Calculated properties

[ωB97M-V//r2SCAN+rVV10 with a CCSD(T) cluster correction] amorphous SiO2 with 4.1×10¹⁴ F atoms/cm², etch step (*O)2SiF2 + Cl(g) → (*O)SiClF2 + *O• (Cl• breaking the Si-O back bond, from the Si side; once the site has reacted with 1 HF), initial bond lengths at one Si site: Si–F 1.56 and 1.57 Å, Si–O 1.60 and 1.60 Å, cell area 1.45 nm² (remark: not checked against measurements; one patch of a glass that a learned potential made; one site of one small amorphous model; the surface is metastable, as it has a lower form; without the halogen atom's spin-orbit coupling): adsorption energy before reaction (negative if bound) = -0.30 eV